Simulation summary

r2SCAN+rVV10 run on SrAl₂Sb₂O₇ in R3̄ finished: calculated band gap = 3.7 eV
r2SCAN run on FeCu47Sn16 in Cm finished: calculated band gap = 0.0 eV
r2SCAN run on CaNi₂Al₅ in Immm finished: calculated band gap = 0.0 eV
r2SCAN run on Lu₄(Te₄O₁₀)(SO₄)₄ in P1̄ finished: calculated band gap = 4.2 eV
HSE06 run on PbCu₂MgSe₄ in I4̄ finished: calculated band gap = 0.0 eV
r2SCAN+rVV10 run on Mg₂CdZnS₄ in I4̄2m finished: calculated band gap = 2.9 eV
HSE06 run on AlAs₃O₆ in Cc finished: calculated band gap = 5.1 eV
B3LYP run on Ba₈Sr₇Bi₈In₈TiO₄₈ in P1 finished: calculated band gap = 1.2 eV